AlMe2Cl adsorbed on fluorinated rutile SnO2(110), with 4.7 terminal F and 4.7 bridging F per nm², coverage 0.78 per nm², reacted: its Al on 2 F, rearranged, and in the adsorbate 1 Al-C bond opened and 1 C-C bond formed by r2SCAN+rVV10 (remark: not checked against measurements; electrons probably enter the slab's conduction band, so it's sensitive to the cell and method; depends on the slab's thickness) => reactive adsorption energy (against half a free [AlMe2Cl]2 molecule) -2.43 eV
zircon-type hafnium(IV) silicate, B dopant on a Si site neighboring a vacancy on the O sublattice, charge +2, spin 1/2, about Cs symmetry, nucleus: Hf with 8 O at 2.10 to 2.26 Å, 4.15 Å from the atom with the most spin, mean of 2 alike by DFT-HSE06 => atomic spin population (Voronoi partitioning) -0.001 electrons, integrated d spin density inside the atomic PAW sphere -0.001 electrons
amorphous InGaZnO_x (In/Ga/Zn molar ratio 2/3/1), O atom (bonded to 2 In and 2 Ga; to 1 In and 2 Ga without the defect; 3.63 Å from the defect) at interstitial H (charge -1; as a hydroxyl; nearest metals In at 2.3 Å, Ga at 2.5 Å, Ga at 2.6 Å, Ga at 2.7 Å and Zn at 3.0 Å) by DFT-r2SCAN (remark: such values missed their lab check; a learned potential made the glass; metals trap two of the electrons, and in HSE06 such forms are almost never as stable as charge +1; includes a lasting rearrangement of the glass) => ¹⁷O QCC (C_Q) 2.72 MHz, asymmetry parameter η of the electric field gradient tensor 0.25
wurtzite gallium mononitride [P63mc], As dopant on a N site neighboring a vacancy on the Ga sublattice, charge -3, atom: Ga with 3 N at 1.97 to 1.98 Å and 1 As at 2.32 Å, 2.3 Å from the defect by r2SCAN ΔSCF (remark: such values missed their lab check, which had only other elements) => Ga 2p binding energy shift with respect to the pristine bulk -1.49 eV, Ga 2p BE shift due to initial-state effects, relative to the perfect lattice -1.20 eV, ΔE_B(Ga 2p) due to final-state effects (vs. the pristine host) -0.29 eV
β-Si3N4(0001) surface terminated with 6.0 OH and 6.0 NH per nm², band of the bend of OH bonded to Si (3 modes per cell) at the reacting site before the step O-H* + HfCl4 → O-HfCl3* + HCl, simulation cell of 1.5 nm² by rev-vdW-DF2 (remark: such values missed their lab check in r2SCAN+rVV10) => intensity-weighted band center in the harmonic approximation 984 cm^-1
elemental ruthenium [P63/mmc], (0001) cleavage through a layer of substitutional Cu on Ru sites, Cu areal density 15.79 nm⁻², i.e. 1 per 2D primitive cell, uncharged cell, interlayer spacing 2.13 Å at the cut by DFT-r2SCAN => cohesive stress at a rigid separation of 0.25 Å 20.9 GPa, cohesive stress at a rigid separation of 0.45 Å 26.0 GPa, cohesive stress at a rigid separation of 0.53 Å 26.3 GPa, cohesive stress at a rigid separation of 0.65 Å 25.7 GPa, cohesive stress at a rigid separation of 0.9 Å 22.2 GPa, cohesive stress at a rigid separation of 1.4 Å 13.5 GPa
CdTe (F-43m) with As on 1.56% of the Te sites (2.3×10²⁰ cm⁻³), periodic array of neutral dopants, at the undoped r2SCAN+rVV10 lattice, site symmetry -43m by DFT-r2SCAN (remark: not checked against measurements) => interatomic distance from As averaged over its first nearest neighbors (1NN) 2.582 Å, displacement of the As atom from its ideal lattice site 0.00 Å, ⟨d_NN⟩ of the replaced atom in the pure host 2.822 Å
decomposition of adsorbed W(CH3)6 to adsorbed W(CH2)(CH3)5 and adsorbed H on silicon-terminated tetragonal WSi2(112) with 7.2 preadsorbed hydrogen atoms per square nanometer, A = 1.24 nm² by rev-vdW-DF2 (remark: this method missed its lab check on clean surfaces' barriers; only an estimate, as no saddle converged) => activation energy from the adsorbed reactant 0.74 eV